{"compound": "Hf3GeN", "space_group": "Cmcm, no. 63", "method": "DFT (r2SCAN)", "bulk modulus [GPa]": 181}
{"compound": "MnSeO4", "space_group": "Pnma, no. 62", "method": "r²SCAN+U", "bulk modulus [GPa]": 62}
{"compound": "PtBa6P", "space_group": "C2/m, no. 12", "method": "r²SCAN+rVV10", "bulk modulus [GPa]": 12}
{"compound": "La3Ir2Sn4", "space_group": "C2/m", "method": "DFT (r2SCAN)", "bulk modulus [GPa]": 78}
{"compound": "C8H8AgF3N4O3S", "space_group": "P-1, no. 2", "method": "r²SCAN+rVV10", "bulk modulus [GPa]": 17}
{"compound": "Ni21In2P6", "space_group": "Fm-3m", "method": "DFT (r2SCAN)", "bulk modulus [GPa]": 203}
{"compound": "LaMg2Sb2", "space_group": "P-3m1", "method": "r²SCAN+rVV10", "bulk modulus [GPa]": 54}
{"compound": "BiAlLa6", "space_group": "P4/mmm, no. 123", "method": "DFT (r2SCAN)", "bulk modulus [GPa]": 41}
{"compound": "MoTiAgO6", "space_group": "P1, no. 1", "method": "DFT (r2SCAN)", "bulk modulus [GPa]": 102}
{"compound": "SnCuMn2Ge", "space_group": "Pmma, no. 51", "method": "DFT (r2SCAN)", "bulk modulus [GPa]": 84}
{"compound": "Pd3Se4", "space_group": "C2/m", "method": "DFT (r2SCAN)", "bulk modulus [GPa]": 81}
{"compound": "Al2Mg2Te5", "space_group": "P-3m1, no. 164", "method": "r²SCAN+rVV10", "bulk modulus [GPa]": 32}
{"compound": "Sr3Mn2O7", "space_group": "I4/mmm", "method": "r²SCAN+U", "bulk modulus [GPa]": 152}
{"compound": "Zn5AuPt6", "space_group": "Immm, no. 71", "method": "DFT (r2SCAN)", "bulk modulus [GPa]": 198}
{"compound": "PbCa2I6", "space_group": "R-3m, no. 166", "method": "r²SCAN+rVV10", "bulk modulus [GPa]": 14}
{"compound": "Sn5Sr4Si2", "space_group": "P2/m, no. 10", "method": "DFT (r2SCAN)", "bulk modulus [GPa]": 40}
{"compound": "Ca2Au6Ge3", "space_group": "P-62m", "method": "DFT (r2SCAN)", "bulk modulus [GPa]": 82}
{"compound": "AlYTe2", "space_group": "Pm, no. 6", "method": "r²SCAN+rVV10", "bulk modulus [GPa]": 56}
{"compound": "ZrNb2Te6", "space_group": "C2/m", "method": "r²SCAN+rVV10", "bulk modulus [GPa]": 32}
{"compound": "CuPd6W", "space_group": "P4/mmm, no. 123", "method": "DFT (r2SCAN)", "bulk modulus [GPa]": 201}
{"compound": "Sn4Bi2Se7", "space_group": "C2/m, no. 12", "method": "r²SCAN+rVV10", "bulk modulus [GPa]": 38}
{"compound": "CuPd4Y5", "space_group": "P4/mmm, no. 123", "method": "DFT (r2SCAN)", "bulk modulus [GPa]": 92}
{"compound": "AgInGa5", "space_group": "P4/mmm", "method": "DFT (r2SCAN)", "bulk modulus [GPa]": 55}
{"compound": "Au2AgY", "space_group": "Pmmn, no. 59", "method": "DFT (r2SCAN)", "bulk modulus [GPa]": 101}